DFT results

At the PBEsol ΔSCF on r²SCAN+rVV10 geometries level, a surface Mg atom (bonded to 5 O, and to N of the adsorbate; 0.1 Å above the adsorbate-free surface's top heavy atom; one of 2 alike) beside intact adsorbed SiMe2(NMe2)2 on bare, unpassivated (100) MgO (coverage 0.71 per nm²) (remark: its lab check passed, but had no case like this) shows a Mg 2p3/2 relative binding energy (substrate line set to zero) of 0.48 eV.